DFT (r2SCAN) run on Zr3WN6 (Iba2) finished: ΔHf = -1.40 eV/atom
r2SCAN+rVV10 run on tetragonal Ni4Al (I4/m) finished: ΔHf = -0.29 eV/atom